We ran DFT-r2SCAN on LaReBN (P4/nmm) and found that its crystallographic density D_x is 10.16 g/cc, its cohesive energy E_c is 6.50 eV per atom and its DOS(E_F) is 0.426 per eV per atom.
When GaAlP₂ (R3m, #160) is calculated with DFT-r2SCAN, the crystallographic density D_x is 3.22 g/cc, the energy relative to the most stable decomposition products is 3 meV atom⁻¹ and the cohesive energy E_c is 3.93 eV per atom.
We ran DFT-r2SCAN on PdF4 (Fdd2) and found that its crystallographic density D_x is 4.84 g/cc, its energy relative to the most stable decomposition products is -104 meV atom⁻¹ and its cohesive energy E_c is 2.89 eV per atom.
We ran r2SCAN+D4 on TiGe₂TeF₆ (Amm2, #38) and found that its crystallographic density D_x is 4.04 g/cc and its energy relative to the most stable decomposition products is 98 meV atom⁻¹.
When Ca₃Y₅As₄ (R3̄m, #166) is calculated with DFT-PBEsol, the crystallographic density D_x is 4.01 g/cc and the DOS(E_F) is 0.56 per eV per atom.
We ran DFT-r2SCAN on TiP₂ (Pnma, #62) and found that its crystallographic density D_x is 4.28 g/cc, its cohesive energy E_c is 4.70 eV per atom and its DOS(E_F) is 0.20 per eV per atom. In experiments on TiP2 (phase not stated), the density is 4.272 g/cm³ (X-ray).
We ran r2SCAN+rVV10 on BaGe₂I₄ (P3̄m1, #164) and found that its crystallographic density D_x is 4.59 g/cc, its energy relative to the most stable decomposition products is 174 meV atom⁻¹, its cohesive energy E_c is 3.16 eV per atom and its DOS(E_F) is 0.06 per eV per atom.
We ran DFT-r2SCAN on RuO₂ (P4₂/mnm, #136) and found that its crystallographic density D_x is 7.03 g/cc, its energy relative to the most stable decomposition products is -208 meV atom⁻¹, its cohesive energy E_c is 5.19 eV per atom and its DOS(E_F) is 0.38 per eV per atom. When it is measured, the density is 6970 kg/m³, or 6.97 g/cm³ (tetragonal, 298 K) and the cohesive energy is 5.02 eV per atom (heats of formation).
When ScFe₄Si₂ (Pnnm, #58) is calculated with DFT-r2SCAN, the crystallographic density D_x is 5.84 g/cc, the energy relative to the most stable decomposition products is 20 meV atom⁻¹, the cohesive energy E_c is 4.96 eV per atom and the DOS(E_F) is 0.49 per eV per atom.
When ZrCl₂F (Cmcm, #63) is calculated with r2SCAN+rVV10, the crystallographic density D_x is 3.25 g/cc, the energy relative to the most stable decomposition products is 162 meV atom⁻¹, the cohesive energy E_c is 4.90 eV per atom and the DOS(E_F) is 0.13 per eV per atom.
We ran DFT-PBEsol on ReBe2B (P-3m1) and found that its crystallographic density D_x is 9.43 g/cc and its DOS(E_F) is 0.38 per eV per atom.
When BaCu2Te2 (Pnma) is calculated with DFT-r2SCAN, the crystallographic density D_x is 6.68 g/cc, the energy relative to the most stable decomposition products is 27 meV atom⁻¹ and the cohesive energy E_c is 3.74 eV per atom.